gaseous RuI(CO)4⁻, singlet, anion of: tetracarbonyliodoruthenium by ωB97X-D3(BJ) -> Ru-I distance 2.760 Å, shortest Ru-C distance (center to ligand) 1.889 Å, longest Ru-C distance (center to ligand) 1.927 Å, smallest C-Ru-C angle 92 degrees, largest C-Ru-C angle 171 degrees, smallest C-Ru-I angle 86 degrees
a-InGaZnO (In:Ga:Zn = 1:3:6), Zn atom (bonded to 5 O; 3.74 Å from the defect) at an O vacancy holding two H (charge +2; as one H on metal and a hydroxyl; the missing O was bonded to 1 In, 1 Ga and 2 Zn; nearest metals Ga at 1.9 Å, Zn at 2.0 Å, Zn at 2.2 Å, In at 3.1 Å and Ga at 3.5 Å) by r²SCAN (remark: not checked against measurements; a learned potential made the glass; without the cell's charged background, about 0.2 eV higher per unit of positive charge; with the core hole its sign may differ) -> initial-state Zn 1s binding-energy shift (relative to its element's mean in the defect-free film) -0.01 eV, initial-state Zn 1s binding-energy shift (relative to the same atom without the defect) 0.06 eV